Relaxed structures from a DFT study of La on Hf's site next to Sn on Hf's site in HfO2 (P21/c)

They can include metastable forms, forms that only their symmetry keeps from distorting, and reference structures, such as a clean host or a free molecule. Many lattices were held, and may come from another functional. Learned potentials proposed many of the starting structures, and made any amorphous part.

A supercell with the defect (94 Hf, 1 La, 192 O and 1 Sn atoms, charge -1), relaxed in r2SCAN:
288
Lattice="11.9564 0 -10.4611 -14.476 -5.1816 -5.2033 -8.4978 10.3633 -10.4339" pbc="T T T"
Hf -10.1 5.392 -24.572
O -6.585 6.517 -23.602
O -11.2 3.869 -23.375
O -9.381 6.038 -22.677
O -4.273 6.04 -22.682
Hf -12.776 4.976 -22.399
Hf -7.652 4.964 -22.402
Hf -5.45 7.555 -21.969
O -8.832 3.453 -21.702
O -7.01 1.259 -21.01
O -7.011 6.43 -20.986
O -1.898 6.427 -21.001
O -11.635 3.925 -20.766
O -6.52 3.924 -20.778
O -1.407 9.074 -20.779
O -9.824 1.731 -20.075
O -4.704 1.736 -20.067
O -4.705 6.91 -20.074
O 0.415 6.91 -20.079
O -9.803 6.914 -20.045
Hf -13.205 2.815 -19.783
Hf -8.094 2.806 -19.801
Hf -2.975 2.81 -19.798
Hf -2.981 7.979 -19.799
Hf 2.138 7.992 -19.809
Hf -5.881 0.217 -19.369
Hf -10.989 5.404 -19.356
Hf -5.875 5.397 -19.36
Hf -0.756 5.393 -19.37
Hf -16.113 5.39 -19.336
O -14.384 4.315 -19.065
O -9.269 4.318 -19.084
O -4.137 4.339 -19.115
O 0.97 9.506 -19.097
O -7.439 1.335 -18.428
O -2.34 1.334 -18.38
O -12.564 6.512 -18.37
O -7.442 6.518 -18.374
O -2.321 6.516 -18.395
O 2.781 6.529 -18.394
O -6.957 -1.337 -18.217
O -1.828 3.843 -18.178
O -12.069 3.852 -18.155
O -6.959 3.863 -18.175
O -1.84 9.009 -18.165
O -17.181 3.853 -18.142
O -10.276 0.872 -17.479
O -0.022 0.86 -17.465
O -0.02 6.044 -17.465
O 5.086 6.045 -17.472
O -10.254 6.051 -17.456
O -5.127 6.052 -17.467
O -5.154 0.851 -17.447
O -15.367 6.039 -17.436
Hf -8.56 -0.218 -17.216
Hf -3.424 -0.216 -17.18
Hf -18.749 4.964 -17.165
Hf -13.637 4.966 -17.171
Hf -8.534 4.969 -17.18
Hf -3.389 4.982 -17.205
Hf 1.702 4.962 -17.198
Hf -6.295 2.415 -16.768
Hf -1.19 7.557 -16.75
Hf 3.916 7.561 -16.762
Hf -11.421 2.383 -16.738
Hf -1.196 2.367 -16.746
Hf -11.424 7.557 -16.738
Hf -6.305 7.551 -16.746
O -4.651 -1.708 -16.48
O 0.533 3.447 -16.491
O -14.81 3.454 -16.461
O -9.723 3.482 -16.464
O -4.532 3.475 -16.541
O -4.583 8.631 -16.476
O 0.53 8.652 -16.481
O -7.948 1.328 -15.893
O -2.768 -3.955 -15.791
O -2.762 1.235 -15.768
O -12.996 1.261 -15.762
O 2.348 1.255 -15.778
O -12.992 6.438 -15.758
O -7.884 6.449 -15.769
O -2.764 6.446 -15.775
O 2.342 6.44 -15.786
O -7.534 -1.414 -15.714
O -2.241 3.943 -15.568
O 2.834 3.926 -15.57
O -7.392 3.955 -15.564
O -7.386 9.112 -15.55
O -2.272 9.107 -15.554
O -2.291 -1.31 -15.526
O -17.612 3.927 -15.534
O -12.505 3.93 -15.54
O -5.63 -3.472 -14.887
O -0.448 -3.459 -14.865
O -0.461 1.725 -14.855
O 4.657 1.733 -14.863
O -5.542 1.941 -14.897
O -0.451 6.919 -14.856
O -15.797 1.732 -14.832
O -10.687 1.732 -14.843
O -15.797 6.91 -14.83
O -10.681 6.909 -14.839
O -5.577 6.925 -14.846
Sn -3.853 -2.509 -14.686
Hf -9.015 -2.413 -14.581
Hf 1.274 -2.368 -14.579
Hf -19.178 2.801 -14.56
Hf -14.069 2.807 -14.563
Hf -8.938 2.787 -14.57
Hf -3.811 2.842 -14.588
Hf 1.253 2.803 -14.586
Hf 6.382 2.812 -14.611
Hf -8.949 7.978 -14.577
Hf -3.846 7.989 -14.577
La -6.636 0.101 -14.199
Hf 3.487 0.219 -14.15
Hf 3.465 5.403 -14.161
Hf -11.857 0.218 -14.131
Hf -1.65 0.192 -14.104
Hf -16.968 5.398 -14.12
Hf -11.843 5.39 -14.124
Hf -6.736 5.393 -14.132
Hf -1.626 5.407 -14.138
O -10.146 -0.859 -13.865
O 0.121 -0.85 -13.877
O -15.243 4.321 -13.852
O -10.122 4.31 -13.853
O 0.093 4.327 -13.874
O 5.193 4.32 -13.9
O -4.972 4.382 -13.877
O -5.012 9.505 -13.864
O -4.695 -0.982 -13.758
O -20.345 4.32 -13.845
O -3.17 -3.786 -13.184
O 1.919 1.335 -13.178
O 7.014 1.326 -13.192
O -8.313 6.517 -13.156
O -3.191 6.537 -13.159
O 1.9 6.525 -13.177
O -13.438 1.338 -13.15
O -8.399 1.395 -13.065
O -3.178 1.371 -13.144
O -13.422 6.512 -13.148
O 2.388 3.85 -12.963
O -7.953 -1.469 -12.882
O -12.937 -1.339 -12.925
O 2.422 -1.337 -12.949
O -18.04 3.845 -12.924
O -12.931 3.845 -12.93
O -7.785 3.861 -12.943
O -2.685 3.876 -12.934
O -7.817 9.023 -12.943
O -2.466 -1.228 -12.755
O -5.998 -4.317 -12.251
O 4.222 0.859 -12.254
O 9.344 0.853 -12.275
O -11.145 0.843 -12.217
O -16.23 0.858 -12.218
O -0.832 0.916 -12.247
O -11.108 6.036 -12.227
O -5.999 6.053 -12.231
O -0.883 6.054 -12.241
O -5.901 0.885 -12.078
Hf -9.397 -0.213 -11.951
Hf 0.844 -0.212 -11.973
Hf 5.937 -0.239 -11.985
Hf -14.502 4.962 -11.952
Hf -9.375 4.95 -11.963
Hf -4.273 4.971 -11.963
Hf 0.838 4.972 -11.971
Hf -14.501 -0.215 -11.949
Hf -4.198 -0.249 -11.894
Hf 3.023 2.373 -11.551
Hf 8.103 2.351 -11.594
Hf -7.18 -2.831 -11.508
Hf -2.023 -2.783 -11.516
Hf -7.16 2.349 -11.515
Hf -17.396 2.375 -11.511
Hf -12.288 2.372 -11.515
Hf -2.048 2.386 -11.527
Hf -12.287 7.546 -11.518
Hf -7.174 7.553 -11.522
Hf -2.058 7.559 -11.529
O 4.778 -1.743 -11.268
O 4.67 3.491 -11.273
O -5.447 8.635 -11.251
O -10.581 -1.725 -11.227
O -5.456 -1.739 -11.222
O -0.274 -1.746 -11.236
O -15.669 3.447 -11.243
O -10.562 3.448 -11.243
O -5.446 3.476 -11.239
O -0.333 3.473 -11.247
O -10.562 8.63 -11.249
O -3.621 -3.927 -10.555
O 1.466 1.249 -10.551
O 6.568 1.195 -10.576
O -3.629 6.445 -10.55
O -8.751 -3.932 -10.54
O -8.744 1.243 -10.503
O -13.859 1.256 -10.533
O -3.583 1.266 -10.509
O -8.742 6.435 -10.545
O -13.369 -1.255 -10.308
O -8.255 -1.259 -10.301
O -3.141 -1.272 -10.266
O 2.003 -1.261 -10.328
O -13.362 3.924 -10.321
O -8.254 3.926 -10.326
O -3.129 3.935 -10.33
O 1.965 3.928 -10.337
O -8.246 9.105 -10.326
O -11.55 -3.455 -9.611
O -6.437 -3.472 -9.607
O -11.55 1.732 -9.61
O -1.301 1.729 -9.618
O 3.763 1.706 -9.65
O -6.452 1.764 -9.57
O -6.435 6.916 -9.62
Hf -4.708 2.811 -9.354
Hf 0.409 2.808 -9.354
Hf -14.936 -2.373 -9.336
Hf -9.823 -2.369 -9.343
Hf -4.72 -2.38 -9.337
Hf 0.419 -2.373 -9.344
Hf -9.815 2.802 -9.348
Hf -12.721 0.22 -8.899
Hf -7.607 0.219 -8.901
Hf -2.485 0.227 -8.895
Hf 2.609 0.203 -8.918
Hf 7.712 0.19 -8.939
Hf -7.607 5.397 -8.914
Hf -2.489 5.396 -8.92
O 4.341 -0.876 -8.652
O -16.103 -0.858 -8.624
O -10.997 -0.86 -8.627
O -5.881 -0.86 -8.628
O -0.76 -0.859 -8.638
O -10.987 4.323 -8.635
O -5.874 4.337 -8.642
O -0.767 4.323 -8.641
O 6.147 1.268 -7.973
O -9.179 -3.845 -7.928
O -9.182 1.339 -7.916
O -4.066 1.339 -7.924
O 1.05 1.331 -7.938
O -4.06 6.518 -7.944
O -13.797 -1.33 -7.688
O -8.687 -1.335 -7.702
O -3.574 -1.334 -7.696
O 1.546 -1.336 -7.718
O -3.568 3.847 -7.727
O -8.68 3.85 -7.716
O -11.979 -4.328 -7.004
O -6.874 0.852 -6.992
O -1.75 0.865 -7.004
O 3.361 0.861 -7.023
Hf 5.086 -0.22 -6.758
Hf -5.14 4.972 -6.751
Hf -10.25 -0.211 -6.73
Hf -5.143 -0.216 -6.733
Hf -0.024 -0.216 -6.741
Hf -13.132 -2.805 -6.301
Hf -8.04 -2.808 -6.297
Hf -8.043 2.376 -6.299
Hf -2.928 2.381 -6.306
Hf 2.188 2.374 -6.308
O -11.422 -1.731 -6.024
O -6.31 -1.738 -6.028
O -1.199 -1.731 -6.036
O -6.312 3.453 -6.04
O -1.198 3.453 -6.034
O -9.608 -3.927 -5.318
O -4.493 1.259 -5.325
O 0.615 1.258 -5.329
O -9.116 -1.257 -5.099
O -4.006 -1.256 -5.102
O -3.999 3.932 -5.13
O -2.186 1.732 -4.407
Hf -5.569 -2.382 -4.129
Hf -3.356 0.213 -3.701
Hf 1.757 0.214 -3.704
O -6.746 -0.867 -3.428
O -1.63 -0.869 -3.437
O 0.191 1.336 -2.724
O -4.433 -1.341 -2.497
Hf -0.898 -0.236 -1.547
